Simulation summary

When tetragonal MgVCo2 (P4/mmm) is calculated with r2SCAN, the average Bader volume per Mg atom is 5.6 Å3, the average Bader volume per V atom is 9.9 Å3 and the average Bader volume per Co atom is 18.3 Å3. When monoclinic Zn5GaAl6 (C2/m) is calculated with r2SCAN, the Zn 3d partial density of states at the Fermi level per eV per Zn atom is 0.013, the Ga 4s partial density of states at the Fermi level per eV per Ga atom is 0.11, the Ga 4p partial density of states at the Fermi level per eV per Ga atom is 0.36 and the Al 3p partial density of states at the Fermi level per eV per Al atom is 0.24. When rhombohedral Nb2CSb2 (R-3m) is calculated with r²SCAN+rVV10, the Nb 4d PDOS per atom integrated over occupied states is 4.1, the occupied Nb 4d band centre relative to E_F is -3.18 eV, the C 2p PDOS per atom integrated over occupied states is 3.2, the occupied C 2p band centre relative to E_F is -4.63 eV, the Sb 5s PDOS per atom integrated over occupied states is 1.8 and the occupied Sb 5s band centre relative to E_F is -8.89 eV. When monoclinic C4H8AgNO4S2 (P21/c) is calculated with HSE06, the calculated band gap is 3.82 eV.